| Crystal | Symmetry | Case | Functional | Remark | Lower limit of the stable charge states [e] |
|---|---|---|---|---|---|
| MgZn₃Se₄ | P4̄3m | point defect Mo_Mg, alloy with ordered site occupancies | r2SCAN with HSE06 band edges | a charge may not be stable | -1 |